According to HISS, substitutional N at the O site in low-density amorphous InGaZnO4 (ρ = 5.24 g/cm³) (on a fourfold-coordinated O site with Zn (2.02, 2.04 Å) and In (2.22, 2.23 Å) neighbors in the defect-free host) (remark: a learned potential made the glass; not checked against measurements, and a related check on crystals missed; one site in one model) has an incorporation energy of ½N2 into the O vacancy (initial charge 0, final charge -1, Fermi energy at the CBM, negative if exothermic) of -0.82 eV and an incorporation energy of ½N2 into the O vacancy (initial charge +2, final charge -1, Fermi energy at the CBM, negative if exothermic) of -1.64 eV.